| Crystal | System | Method | Remark | Result |
|---|---|---|---|---|
| bare Mo(110) | Cl atom (bonded to Ta) of intact adsorbed TaCl5, coverage 0.89 per nm² | r2SCAN ΔSCF on r2SCAN+rVV10 geometries | not checked against measurements; at best metastable, as a reacted form is lower; a charge-transfer final state, so the main line may lie higher | Cl 2p3/2 binding energy shift relative to Cl bonded to Ta in gas-phase TaCl5 (2.27 Å from its heavy neighbor), with the adsorbate-free surface's work function added -4.18 eV; final-state (screening) part of the Cl 2p3/2 shift (relative to Cl bonded to Ta in gaseous TaCl5, 2.27 Å from its heavy neighbour, after adding the adsorbate-free surface's work function) -1.97 eV |
| hydroxyl-covered monoclinic HfO2(-111) with OH densities of 2.3 nm⁻² (terminal) and 2.3 nm⁻² (bridging) | Cl atom (in Cl3Hf; bonded to Hf, and to Hf of the surface; Cl-Hf 2.58 Å, Cl-surface Hf 2.73 Å) of the adsorbed product of the step O-H* + HfCl4 → O-HfCl3* + HCl, coverage 0.76 × 10¹⁴ cm⁻² | r2SCAN ΔSCF on r2SCAN+rVV10 geometries | not checked against measurements; the product may have lower forms | Cl 2p3/2 binding energy minus that of Cl bonded to Hf in gaseous HfCl4 -2.55 eV; initial-state term of ΔEB(Cl 2p3/2) relative to Cl attached to Hf in HfCl4 gas -1.34 eV; electronic relaxation part of the chlorine 2p3/2 XPS shift, referenced to Cl attached to Hf in HfCl4 vapour -1.21 eV |
| adsorbate-free Rh(111) | Cl atom (bonded to 3 Rh of the surface) of reacted SiCl4 (split into Cl3Si (on Rh) and Cl (on Rh)), coverage 1.01 × 10¹⁴ cm⁻² | r2SCAN ΔSCF on r2SCAN+rVV10 geometries | not checked against measurements; other products may be lower | Cl 2p3/2 BE shift (after adding the work function of the surface without adsorbates, reference: Cl attached to Si in SiCl4 vapor) -2.95 eV; Cl 2p3/2 initial-state shift vs. Si-bound Cl in SiCl4(g), adsorbate-free surface work function added 0.62 eV; core-hole screening part of the Cl 2p3/2 CLS relative to Cl bonded to Si in an isolated SiCl4 molecule, with the pre-adsorption surface work function added to the binding energy -3.57 eV |
| a-Al2O3 with F coverage of 7.2 nm⁻² | Cl atom (bonded to Al of the surface) of reacted BCl3 (split into BCl2 (on O) and Cl (on Al)), coverage 0.90 × 10¹⁴ cm⁻² | PBEsol ΔSCF on r2SCAN+rVV10 geometries | not checked against measurements; one small patch, and a learned potential made the glass; the surface is metastable, as it has a lower form; other products may be lower | Cl 2p3/2 binding energy minus that of Cl bonded to B in gaseous BCl3 -1.51 eV |
| adsorbate-free W(110) | Cl atom (in ClMoO2; bonded to Mo, and to W of the surface) of reacted MoO2Cl2 (split into ClMoO2 (on W) and Cl (on W)), coverage 0.88 × 10¹⁴ cm⁻² | RPBE ΔSCF on r2SCAN+rVV10 geometries | not checked against measurements; other products may be lower | Cl 2p3/2 BE shift (after adding the work function of the surface without adsorbates, reference: Cl attached to Mo in MoO2Cl2 vapor) -2.83 eV |
| Ru(0001), with a quarter layer of O in hcp hollows (2×2) | Cl atom (in Cl3OW; bonded to W, and to Ru of the surface; one of 2 alike) of reacted WOCl4 (split into Cl3OW (on O and Ru) and Cl (on Ru)), coverage 0.99 per nm² | RPBE ΔSCF on r2SCAN+rVV10 geometries | not checked against measurements; other products may be lower | Cl 2p3/2 BE shift (after adding the work function of the surface without adsorbates, reference: Cl attached to W in WOCl4 vapor) -2.27 eV |
| bare amorphous InGaZnO4 | Cl atom (bonded to Mo, and to In of the surface) of intact adsorbed MoO2Cl2, coverage 0.86 per nm² | HSE06 ΔSCF on r2SCAN+rVV10 geometries | not checked against measurements; one small patch, and a learned potential made the glass; partly dissociated, with a bond stretched by over 18%; at best metastable, as a reacted form is lower | Cl 2p3/2 binding energy minus that of Cl bonded to Mo in gaseous MoO2Cl2 -1.63 eV |
| α-cristobalite SiO2 (101) with silanol number αOH = 4.9 nm⁻² (single silanols) | Cl atom (in Cl3MoO; bonded to Mo; one of 3 alike) of the adsorbed product of the step O-H* + MoOCl4 → O-MoOCl3* + HCl, coverage 0.61 × 10¹⁴ cm⁻² | PBEsol ΔSCF on r2SCAN+rVV10 geometries | not checked against measurements; the product may have lower forms; less sure, as electrons probably drifted into a level that the hole pulls down | Cl 2p3/2 binding energy minus that of Cl bonded to Mo in gaseous MoOCl4 -0.58 eV |
| adsorbate-free Ir(111) | Cl atom (in BCl2; bonded to B) of the adsorbed product of the step BCl3 → BCl2* + Cl*, coverage 0.98 × 10¹⁴ cm⁻² | PBEsol ΔSCF on r2SCAN+rVV10 geometries | not checked against measurements; the product may have lower forms | Cl 2p3/2 BE shift (after adding the work function of the surface without adsorbates, reference: Cl attached to B in BCl3 vapor) -2.84 eV |
| (0001)-oriented β-Si3N4 with surface concentrations of 6.0 × 10¹⁴ NH2/cm² and 6.0 × 10¹⁴ NH/cm² | Cl atom (no bond to the surface; accepting 5 H bonds from N) of reacted HCl (split into Cl (with no bond to the surface) and H (on N)), coverage 0.67 × 10¹⁴ cm⁻² | PBEsol ΔSCF on r2SCAN+rVV10 geometries | not checked against measurements; other products may be lower | Cl 2p3/2 binding energy minus that of Cl bonded to H in gaseous HCl -5.91 eV |
| Si(100)-(2×1), with one OH and one H on each dimer, and every OH on the same side of the row | Cl atom (bonded to B; one of 3 alike) of intact adsorbed BCl3, coverage 0.85 per nm² | HSE06 ΔSCF on r2SCAN+rVV10 geometries | not checked against measurements; at best metastable, as a reacted form is lower | Cl 2p3/2 binding energy minus that of Cl bonded to B in gaseous BCl3 -3.36 eV |
| bare (010) surface of NiSi (space group Pnma, b < a and b < c) | Cl atom (bonded to S, and to Ni of the surface; one of 2 alike) of intact adsorbed SOCl2, coverage 0.89 × 10¹⁴ cm⁻² | r2SCAN ΔSCF on r2SCAN+rVV10 geometries | not checked against measurements; the thin slab distorts; the surface is metastable, as it has a lower form; at best metastable, as a reacted form is lower | Cl 2p3/2 BE shift (after adding the work function of the surface without adsorbates, reference: Cl attached to S in SOCl2 vapor) -3.62 eV; Cl 2p3/2 initial-state shift vs. S-bound Cl in SOCl2(g), adsorbate-free surface work function added -0.69 eV; core-hole screening part of the Cl 2p3/2 CLS relative to Cl bonded to S in an isolated SOCl2 molecule, with the pre-adsorption surface work function added to the binding energy -2.93 eV |
| MgO(100) (clean surface) | Cl atom (bonded to Mg of the surface; accepting an H bond from O) of reacted HCl (split into Cl (on Mg) and H (on O)), coverage 0.71 × 10¹⁴ cm⁻² | r2SCAN ΔSCF on r2SCAN+rVV10 geometries | not checked against measurements; other products may be lower | Cl 2p3/2 binding energy minus that of Cl bonded to H in gaseous HCl -5.34 eV; initial-state term of ΔEB(Cl 2p3/2) relative to Cl attached to H in HCl gas -3.20 eV; electronic relaxation part of the chlorine 2p3/2 XPS shift, referenced to Cl attached to H in HCl vapour -2.14 eV |
| bare anatase TiO2(101) | Cl atom (in Cl3Hf; bonded to Hf, and to Ti of the surface; one of 2 alike) of the adsorbed product of the step HfCl4 → HfCl3* + Cl*, coverage 0.86 per nm² | r2SCAN ΔSCF on r2SCAN+rVV10 geometries | not checked against measurements; the product may have lower forms | Cl 2p3/2 binding energy minus that of Cl bonded to Hf in gaseous HfCl4 -2.40 eV; initial-state term of ΔEB(Cl 2p3/2) relative to Cl attached to Hf in HfCl4 gas -0.88 eV; electronic relaxation part of the chlorine 2p3/2 XPS shift, referenced to Cl attached to Hf in HfCl4 vapour -1.52 eV |
| bare Co(0001) | Cl atom (bonded to 3 Co of the surface; one of 2 alike) of reacted BCl3 (split into BCl (on Co) and 2 × Cl (on Co)), coverage 1.19 per nm² | r2SCAN ΔSCF on r2SCAN+rVV10 geometries | not checked against measurements; other products may be lower | Cl 2p3/2 BE shift (after adding the work function of the surface without adsorbates, reference: Cl attached to B in BCl3 vapor) -3.21 eV; Cl 2p3/2 initial-state shift vs. B-bound Cl in BCl3(g), adsorbate-free surface work function added 0.19 eV; core-hole screening part of the Cl 2p3/2 CLS relative to Cl bonded to B in an isolated BCl3 molecule, with the pre-adsorption surface work function added to the binding energy -3.40 eV |